First-principles data

Ca4 Ga3 Pt1 [#25] / r²SCAN (remark: metallic, and in good metals electrons carry most of the heat) / electronic thermal conductivity LσT at room temperature (Wiedemann–Franz) 16 W/mK / B/G 1.96 / longitudinal sound velocity 3.98 km s⁻¹ / transverse acoustic velocity 2.19 km s⁻¹ / average acoustic velocity 2.44 km s⁻¹ / Θ$_{D}$ 248 K / minimum lattice thermal conductivity 0.54 W/mK
C2 Ga1 Nb4 [#166] / r²SCAN (remark: metallic, and in good metals electrons carry most of the heat) / electronic thermal conductivity LσT at room temperature (Wiedemann–Franz) 28 W/mK / B/G 2.10 / longitudinal sound velocity 6.53 km s⁻¹ / transverse acoustic velocity 3.52 km s⁻¹ / average acoustic velocity 3.93 km s⁻¹ / Θ$_{D}$ 481 K / minimum lattice thermal conductivity 1.3 W/mK
Rh1 Sb1 Sc1 [#216] / r²SCAN (remark: metallic, and in good metals electrons carry most of the heat) / electronic thermal conductivity LσT at room temperature (Wiedemann–Franz) 25 W/mK / B/G 2.54 / longitudinal sound velocity 5.09 km s⁻¹ / transverse acoustic velocity 2.59 km s⁻¹ / average acoustic velocity 2.90 km s⁻¹ / Θ$_{D}$ 315 K / minimum lattice thermal conductivity 0.76 W/mK
Rh1 Si1 Y1 [#62] / r²SCAN (remark: metallic, and in good metals electrons carry most of the heat) / electronic thermal conductivity LσT at room temperature (Wiedemann–Franz) 14 W/mK / B/G 1.97 / longitudinal sound velocity 5.69 km s⁻¹ / transverse acoustic velocity 3.13 km s⁻¹ / average acoustic velocity 3.49 km s⁻¹ / Θ$_{D}$ 397 K / minimum lattice thermal conductivity 0.97 W/mK